We ran MACE-MPA-0+D3(BJ) (machine-learned potential) on In<sub>2</sub>Ga<sub>2</sub>Se<sub>3</sub>Te in Pm, monoclinic and found that its polycrystalline shear modulus in the Voigt-Reuss-Hill approximation is 16.52 GPa, its modulus of elasticity (Hill average) is 41.35 GPa and its Poisson's ratio (Hill) is 0.252.
When a (101)-oriented gamma-SrRh<sub>2</sub>As<sub>2</sub> surface (t<sub>film</sub> = 11.4 Å) is calculated with HISS, the D(E) averaged from about 0.2 eV below to about 0.2 eV above E<sub>F</sub> is 0.245 states/eV per atom.
We ran DFT (PBEsol) on O substituting for N in Ti5C4N in R-3m (1 in 4) and found that its ΔE<sub>sub</sub> is -1.75 eV.
When SrMgZn<sub>2</sub>F<sub>8</sub> in Cmmm, orthorhombic is calculated with HSE06 hybrid DFT, the a-axis lattice constant is 6.738 Å, the lattice constant b is 7.072 Å, the unit-cell edge length c is 6.664 Å, the density is 4.128 g/cm3, the average nearest-neighbor distance is 2.060 Å and the minimum nearest-neighbour distance is 1.981 Å.
We ran r2SCAN meta-GGA on CuSi<sub>2</sub>P<sub>3</sub> in Cm, monoclinic and found that its theoretical band gap is 0.00 eV.
When I<sub>S</sub> (site 3 of 5) in a sheet of Mo<sub>3</sub>S<sub>5</sub>Te (sublattice concentration 1/15) is calculated with r2SCAN+D3(BJ), the theoretical max. energy gap near E<sub>F</sub> is 0.997 eV and the theoretical occupied-unoccupied gap is 0.097 eV.
We ran r2SCAN meta-GGA on Rb<sub>Ba</sub> in BaTeSe<sub>2</sub> in P4mm, tetragonal (sublattice concentration 1/8) and found that its a-axis lattice constant is 5.403 Å, its unit-cell edge length c is 4.370 Å, its average distance from the impurity site to the 8 nearest atoms is 3.560 Å and its per-atom volume change ΔV/V<sub>0</sub> is 0.068 %.
When Ni substituting for Cr (site 3 of 4) in TlCr3Se5 in P-1 (1 in 12) is calculated with MACE-MPA-0 (machine-learned potential), the ΔE<sub>sub</sub> is 0.90 eV.
When a (010)-oriented CsAu<sub>2</sub>P surface in Cmcm, orthorhombic (t<sub>film</sub> = 21.6 Å) is calculated with HSE12s, the theoretical band gap is 1.58 eV.
We ran HSE06 hybrid DFT on Cs<sub>4</sub>RhO<sub>4</sub> in I4/m, tetragonal (remark: not the ground state) and found that its theoretical max. energy gap near E<sub>F</sub> is 2.367 eV, its theoretical occupied-unoccupied gap is 2.367 eV and its maximum spin magnetic moment on a single atom is 1.550 Bohr magnetons.
We ran HSE06 hybrid DFT on neutral Vac<sub>N</sub> (site 2 of 2) in Zr<sub>4</sub>N<sub>3</sub> in C2/m, monoclinic (42 atoms/cell) and found that its D(E) averaged from about 0.4 eV below to about 0.4 eV above E<sub>F</sub> is 0.333 states/eV per atom.
When SnCdS<sub>2</sub> in P-3m1, trigonal is calculated with DFT (PBEsol), the mean atomic volume is 22.2 Å³ per atom.
We ran r2SCAN+D3(BJ)-ATM on neutral S<sub>i</sub> in SrS<sub>2</sub> (strontium disulfide) in C2/c, monoclinic (24-atom supercell, Sr-rich conditions) and found that its formation enthalpy is 3.66 eV.
We ran PET-OMAD-S (machine-learned potential) on Ir3Zn2 in R-3m and found that its elastic tensor component C<sub>44</sub> is 79.35 GPa, its Poisson's ratio (Hill) is 0.308, its v<sub>L</sub> (polycrystal) is 4.807 km/s, its transverse acoustic velocity v<sub>T</sub> in polycrystalline form is 2.533 km/s and its Θ<sub>D</sub> (elastic) is 352.0 K.
We ran HSE06 hybrid DFT on ZrPdZn<sub>11</sub> in P-1, triclinic and found that its D(E) averaged from about 0.4 eV below to about 0.4 eV above E<sub>F</sub> is 0.248 states/eV per atom.
When a (001)-oriented Tl<sub>2</sub>ZnF<sub>4</sub> surface in I4/mmm, tetragonal (t<sub>film</sub> = 20.7 Å) is calculated with DFT (PBEsol), the EA is 2.42 eV.